Simulation summary

Zr2NiSi3 (space group Fmmm), Ta substituting for Zr (next to 2 Ni and 10 Si), 1 in 8 by PBEsol → electronic density of states near the Fermi level (within about 0.4 eV) 0.294 states/eV per atom